First-principles data

Formula & Case & Functional & Remark & Result \\
\hline
one In atom on free-standing monolayer 1H-MoTe2 with two Te vacancies, one in each face and as close as they can be & - & rev-vdW-DF2 on r2SCAN+rVV10 geometries & the same calculation in r2SCAN+rVV10 missed its lab check & binding energy (at its deepest site, against the free atom, positive if bound) 2.08 eV; energy relative to an adatom on the pristine sheet (at its deepest site) -0.93 eV \\
Ta_6 cluster on α-cristobalite SiO$_2$(101) with 4.9 single silanols per nm² & lowest-energy non-flat-lying structure & r2SCAN+rVV10 & may include a change of the surface itself & shortest Ta-Ta distance within the cluster 2.53 Å; shortest distance to a surface O atom 2.12 Å; net Bader charge on the cluster 1.16 e; net Hirshfeld spin moment on the cluster 0.1 μB; adhesion energy against the free cluster frozen in this shape (positive if bound) 3.19 eV \\